compound	symmetry	theory	result
cubic PbAgRb₂F₆	Fm-3m	r²SCAN	free-carrier plasma energy without interband screening 2.34 eV; energy of the lowest plasmon mode 1.91 eV; interband absorption onset energy 0.71 eV; extent of the optically clear region above the plasmon energy 2.40 eV; total solar absorptance of an opaque surface 58 %; luminous transmittance of a 10 nm thick film 99 %
orthorhombic PtZrMg	Pnma	r²SCAN	free-carrier plasma energy without interband screening 3.15 eV; minimum unscreened plasma energy over polarizations 3.04 eV; energy of the lowest plasmon mode 14.01 eV; −ε1/ε2 at 633 nm 0.25; total solar absorptance of an opaque surface 40 %; luminous transmittance of a 10 nm thick film 26 %
monoclinic PtPd₄Y	C2/m	r²SCAN	free-carrier plasma energy without interband screening 4.40 eV; minimum unscreened plasma energy over polarizations 3.79 eV; energy of the lowest plasmon mode 9.69 eV; −ε1/ε2 at 633 nm 0.17; total solar absorptance of an opaque surface 39 %; luminous transmittance of a 10 nm thick film 22 %
orthorhombic Ir₂GdB₂	Fddd	r²SCAN	free-carrier plasma energy without interband screening 3.96 eV; minimum unscreened plasma energy over polarizations 3.14 eV; energy of the lowest plasmon mode 17.55 eV; total solar absorptance of an opaque surface 52 %; luminous transmittance of a 10 nm thick film 35 %; bandwidth of hyperbolic dispersion 0.00 eV